Simulation summary

| formula | space group | case | theory | result |
|---|---|---|---|---|
| Mg$_{2}$SSe | R-3m, #166 | +1% biaxial strain parallel to (0001) | PET-OMAD-S+D3(BJ) (machine-learned potential) | lowest q = 0 optical phonon frequency ν$_{opt}$ (minus sign if imaginary) 139.6 cm⁻¹; κ$_{l}$,avg (300 K) 6.928 W/(m·K); 300 K lattice thermal conductivity (LTC) transverse to the c axis 6.601 W/(m·K); lattice thermal conductivity κ$_{L}$ along c at 300 K 7.582 W/(m·K); κ$_{l}$,avg (300 K, no isotope scattering) 7.158 W/(m·K) |
| LaBaNO | R3m, #160 | +1% biaxial strain parallel to (10-10) | MACE-MPA-0 (machine-learned potential) | lowest q = 0 optical phonon frequency ν$_{opt}$ (minus sign if imaginary) 41.45 cm⁻¹ |
| NbAl intermetallic | Cmcm, #63 | - | PBEsol | lowest q = 0 optical phonon frequency ν$_{opt}$ (minus sign if imaginary) 118.5 cm⁻¹ |
| molybdenum nitride (MoN) | P6$_{3}$/mmc, #194 | -1.2% biaxial strain parallel to (10-10) | PBEsol | lowest q = 0 optical phonon frequency ν$_{opt}$ (minus sign if imaginary) 119.1 cm⁻¹ |